formula & space group & case & method & result \\
\hline
D022 Pd$_{3}$In & - & - & DFT-PBEsol & elastic Debye temperature 287.5 K \\
rhombohedral LuNi$_{4}$Ga$_{2}$Al & R$\bar{3}$m, #166 & under biaxial strain of -1% in the (10$\bar{1}$0) plane & MACE-MPA-0 (machine-learned potential) & volume 13.8 Å³/atom \\